Simulation summary

* Hg2SiO4 (Fddd): r²SCAN+rVV10 EFG Vzz (Hg) -51.0 ×10²¹ V/m², ηQ(Hg) 0.22, magnitude of the Hg quadrupole coupling constant 478 MHz, highest Hg NQR frequency 241 MHz, ηQ(Si) 0.25
* ZrF4 (P21/c), Hf on Zr's site, in the growth that favours it most: r²SCAN with HSE06 band edges midgap formation energy -0.03 eV
* GeSb2Te4 (R3m, No. 160), Te-on-Ge antisite defect: HSE06 (remark: further charges may be stable) E(2+/0) - E_VBM 0.07 eV, E_CBM - E(2+/0) 0.33 eV
* SiC2N6H12F6 (C2/m, No. 12): r²SCAN+rVV10 u_rms(Si) along a at 298 K 0.121 Å, Si rms displacement from equilibrium along b, ⟨u_b²⟩^(1/2), at 298 K 0.124 Å, root-mean-square displacement of silicon along the c axis at 298 K 0.156 Å, u_rms(C) along a at 298 K 0.144 Å, C rms displacement from equilibrium along b, ⟨u_b²⟩^(1/2), at 298 K 0.143 Å, root-mean-square displacement of carbon along the c axis at 298 K 0.150 Å
* Pb(111) on SrF2(111) (fluorite structure): r²SCAN+rVV10 equilibrium interfacial distance d0 2.95 Å
* silver zinc manganese selenide (AgZn2MnSe4) (I-42m, No. 121): r2SCAN Ag RMS displacement per axis at 0 K 0.052 Å, Zn RMS displacement per axis at 0 K 0.051 Å, Mn RMS displacement per axis at 0 K 0.051 Å, Se RMS displacement per axis at 0 K 0.046 Å
* LiNO3 (R-3c, No. 167), evaluated at temperature T = 300 K: r2SCAN percentage contribution of four-phonon processes to the scattering of heat-carrying phonons 9, tunnelling contribution as a percentage of thermal conductivity 11
* TiTaFeRu (P4mm): r²SCAN with spin–orbit coupling orbital magnetic moment of titanium with spins along the a axis -0.019 Bohr magnetons, orbital magnetic moment of tantalum with spins along the a axis -0.002 Bohr magnetons
* Sc4MnAl3 (Pmmm): r²SCAN with spin–orbit coupling m_orb(Mn) for M ∥ b 0.014 Bohr magnetons, μ_orb of Mn (spins ∥ c) 0.012 Bohr magnetons
* beta-Si3N4, Gd dopant on a Si site, at the chemical potential limit most favorable to the defect: r²SCAN with HSE06 band edges midgap formation energy 3.76 eV
* Ti-Fe-Al compound TiFeAl2 (P4/mmm, No. 123): r²SCAN with spin–orbit coupling magnetocrystalline anisotropy K -0.38 MJ/m³, magnetic anisotropy ΔE -0.14 meV per magnetic atom
* tetragonal NbAs(001) on anti-ThCr2Si2-type Gd2BiO2(001): r²SCAN+rVV10 contact potential -0.30 eV